First-principles data

compound, theory, remark, reaction barrier measured from the adsorbed reactant [eV]
C2H5* dissociation to CH3CH* + H* at the (211) surface of rhodium, optB88-vdW//rev-vdW-DF2, the same calculation in rev-vdW-DF2 missed its lab check, 0.34
reaction MoO(EtCp)* → MoO* + (EtCp)* on Mo(110), rev-vdW-DF2, this method missed its lab check; the saddle has no imaginary mode on a rigid slab, 0.84